[MACE-MPA-0 (machine-learned potential)] Ta₃V₂TiGe₃ (space group Amm2): isotropic shear modulus μ (Hill approximation) = 93.08 GPa, aggregate Young's modulus Y (VRH) = 240.2 GPa, highest zone-center phonon frequency of the computed cell = 316.6 cm^-1, enthalpy of mixing ΔH_mix from the P-62m end members TiTaGe and VTaGe = 2.553 meV atom⁻¹, ν_VRH = 0.290, v_L (polycrystal) = 5.396 km/s
[SevenNet-l3i5 (machine-learned potential)] W₂Nb₄C₅ (space group C2): isotropic shear modulus μ (Hill approximation) = 93.92 GPa, aggregate Young's modulus Y (VRH) = 248.0 GPa, ν_VRH = 0.320
[vdW-DF-C09] Ca2SCl2 (space group R-3m): isotropic shear modulus μ (Hill approximation) = 17.01 GPa, aggregate Young's modulus Y (VRH) = 42.78 GPa, second-order elastic constant C11 = 72.60 GPa, second-order elastic constant C12 = 18.81 GPa, second-order elastic constant C13 = 15.98 GPa, second-order elastic constant C33 = 34.75 GPa
[PET-MAD-S 1.6 (machine-learned potential)] ordered Cs₀.₇₅Na₀.₂₅Te (space group Immm): isotropic shear modulus μ (Hill approximation) = 5.24 GPa, aggregate Young's modulus Y (VRH) = 13.70 GPa, ν_VRH = 0.307, v_L (polycrystal) = 2.199 km/s, polycrystalline transverse sound velocity = 1.160 km/s, θ_D from the mean sound velocity = 105.0 K
[AM05] VRbN₂ (space group Fd-3m): isotropic shear modulus μ (Hill approximation) = 37.99 GPa, aggregate Young's modulus Y (VRH) = 102.1 GPa, second-order elastic constant C11 = 139.9 GPa, second-order elastic constant C12 = 92.83 GPa
[PET-MAD-S 1.6 (machine-learned potential)] ordered Sn₂HgSe₁.₅Te₁.₅ (space group Pm): isotropic shear modulus μ (Hill approximation) = 12.09 GPa, aggregate Young's modulus Y (VRH) = 32.66 GPa, highest zone-center phonon frequency of the computed cell = 184.5 cm^-1, ν_VRH = 0.351, v_L (polycrystal) = 2.832 km/s, polycrystalline transverse sound velocity = 1.358 km/s
[BLYP] AlHg₂AgTe₄ (space group I-42m): isotropic shear modulus μ (Hill approximation) = 13.52 GPa, aggregate Young's modulus Y (VRH) = 35.23 GPa, second-order elastic constant C11 = 41.58 GPa, second-order elastic constant C12 = 23.74 GPa, second-order elastic constant C13 = 24.30 GPa
[MACE-MPA-0 (machine-learned potential)] Ag7AuGa2Sb (space group Cm): isotropic shear modulus μ (Hill approximation) = 14.34 GPa, aggregate Young's modulus Y (VRH) = 40.37 GPa, highest zone-center phonon frequency of the computed cell = 136.4 cm^-1, enthalpy of mixing ΔH_mix from the C2/m end members Au₈Ga₂Sb and Ag₈Ga₂Sb = -11.96 meV atom⁻¹, ν_VRH = 0.407, v_L (polycrystal) = 3.043 km/s